According to LAK on r2SCAN geometries, an H atom (of a hydroxyl; nearest O at 0.975 and 2.27 Å; its O has In at 2.21 Å (which has 5 O), In at 2.25 Å (6 O), In at 2.45 Å (6 O)) at interstitial H (charge +1; as a hydroxyl; nearest metals In at 2.6 Å, In at 2.6 Å, In at 2.6 Å, In at 2.7 Å and Zn at 2.8 Å) in In-Zn-O in the amorphous phase (In:Zn at. ratio 2:1) (remark: such values missed their lab check, which had only other elements; a learned potential made the glass; includes a lasting rearrangement of the glass) has a ²H NMR quadrupolar coupling parameter C_Q of 0.269 MHz and an EFG asymmetry parameter η of 0.03.

According to DFT (r2SCAN), a freestanding nanowire (growth direction [0001], diameter 1.22 nm) of trigonal Cu2Al3 (No. 164) (40 atoms per unit cell, composition Al24Cu16) (remark: not checked against measurements) has a formation energy per atom relative to the parent bulk crystal at 0 K of 0.392 eV atom⁻¹ and an effective surface energy γ_eff at 0 K (excess energy per nominal area) of 1.32 J m⁻².

At the DFT (r2SCAN) level, an O atom (bonded to 1 Ga and 2 Zn; to 2 Ga and 2 Zn without the defect; 2.89 Å from the defect) at interstitial H (charge -1; as a hydroxyl; nearest metals Ga at 2.2 Å, Ga at 2.7 Å, Ga at 2.7 Å, Ga at 2.8 Å and In at 3.0 Å) in amorphous In-Ga-Zn oxide (In:Ga:Zn = 1:4:1) (remark: such values missed their lab check; a learned potential made the glass; metals trap two of the electrons, and in HSE06 such forms are almost never as stable as charge +1; includes a lasting rearrangement of the glass) shows a NQCC C_Q for ¹⁷O of 4.82 MHz and an EFG asymmetry parameter η of 0.76.

At the HISS level, a defect pair of phosphorus replacing silicon and germanium replacing silicon in beta-Si3N4 (No. 176) (total spin moment of 1 μB in the 0 charge state and 0 μB in the -1 charge state, with a metastable structure in the 0 charge state) (remark: one charge is never the lowest (negative U); it has rearranged away from the named sites; one vibration describes it poorly; such values missed their lab check) shows a Huang–Rhys factor on the q = 0 potential energy surface, starting from the q = -1 structure of 29, an effective vibrational energy ħΩ of the charge 0 state along the 0/-1 configuration coordinate of 68 meV, a Huang–Rhys factor on the q = -1 potential energy surface, starting from the q = 0 structure of 69, an effective vibrational energy ħΩ of the charge -1 state along the 0/-1 configuration coordinate of 46 meV and a spectral width of the emission at T = 0 K (h⁺ capture, initial q = -1) of 0.55 eV.

According to ωB97M-V/SMD//B3LYP-D4, the first transition state in the aqueous cleavage of the B-N bond of B(NH2)2-NHB(NH2)2 (a cluster model of boron nitride) by water (3 further explicit waters, in pure water, associative path; at this point: B-O forms) has a B-N Wiberg bond order (bond to the leaving group) of 1.04, an intrinsic atomic orbital partial charge on the central boron atom of 0.76 e, a charge of the departing N atom in the intrinsic atomic orbital basis of -0.83 e and a Wiberg index of the developing B···O bond of 0.19.

At the r2SCAN+rVV10 level, monoclinic (P21/c) HfO2 with Sr on 3.12% of the cation sites and W on 3.12% of the cation sites (stress-free, one quasi-random Hf30SrWO64 cell) (remark: not checked against measurements) shows a Hill average of the bulk modulus, K_H of 176 GPa and an arithmetic mean of the Voigt and Reuss shear moduli of 100 GPa.

According to HISS, a Si dangling bond back-bonded to two O atoms and one Si atom near the SiO2/Si0.75Ge0.25(110) interface (Si0.75Ge0.25 strained to Si) (1.4 Å into the amorphous SiO2 from interface 1, total charge 0, reaction: Si• + H2S → Si-SH + H) (remark: one path at one site in one model; the bonds that change differ from those named; the released atom ends up bonded, not free; an end point may not be fully relaxed; the path dips below its start; not checked against measurements) has an energy of the initial state with respect to the neutral dangling bond plus free H2S of 0.71 eV.

At the HSE06-D3(BJ)//r2SCAN+rVV10 with a ωB97M-V cluster correction level, the etch step (*O)2SiF2 + HF(g) + H2O(g) → (*O)SiF3 + *OH + H2O(g) (HF breaking the Si-O back bond, with H2O as the proton's relay; once the site has reacted with 1 HF) on α-cristobalite SiO2(101) with 4.9 NH2 per nm² (1.63 nm² surface cell) (remark: not checked against measurements; a better way to the gas may need less; the surface is metastable, as it has a lower form) shows a desorption energy E_des of the volatile product of 0.60 eV.

At the r2SCAN on HSE06 geometries level, a defect pair of cadmium replacing gallium and calcium replacing gallium in wurtzite GaN (No. 186) (charge -1, spin 1/2, about Cs symmetry, nucleus: N with 4 Ga at 1.93 to 1.96 Å, 2.91 Å from the atom with the most spin, mean of 2 alike) (remark: in a test radical the isotropic part was over 25% off the all-electron value) shows an isotropic ¹⁴N hfcc of 3.04 MHz and a ¹⁴N anisotropic hyperfine constant b (A∥ = a + 2b) of 2.33 MHz.

According to rev-vdW-DF2, MoI4(ads) → MoI3(ads) + I(ads) on Mo(110) at a H precoverage of 10.7 nm⁻² (surface cell area 1.12 nm²) (remark: this method missed its lab check on clean surfaces' barriers; it may split as it lands; the barrier may be too high, as the path starts above the reactants' lowest state) has an activation barrier relative to the adsorbed reactant of 0.80 eV.

According to ωB97M-V/C-PCM//B3LYP-D4 with no outer waters and a literature proton hydration energy, the aqueous equilibrium [Ga(C3H4N2)2(H2O)4]³⁺ ⇌ [Ga(C3H4N2)2(OH)(H2O)3]²⁺ + H⁺ (ligand, in any protonation state: pyrazole) (remark: the same calculation in ωB97M-V/SMD missed its lab check) has a pK_a at 25 °C of -9.1.

According to r2SCAN+rVV10, the reaction P=O + H2 → P(H)-OH of one molecule with one P=O bond in amorphous phosphosilicate with a 1:8 phosphorus-to-silicon atom ratio (represented by Si32P4O74) (at one 1.45 Å bond picked as typical, with the attacked P bonded to O at 1.45, O at 1.57, O at 1.58 and O at 1.58 Å, and the double bond's O to 1 P, in the product) (remark: the glass is a bond-switching model) has a Bader charge on the attacked P atom of 3.56 e, a double-bond O Bader charge of -1.39 e, a Bader charge of the molecule's attacking hydrogen of -0.54 e and a Bader charge on the transferred H atom of 0.65 e.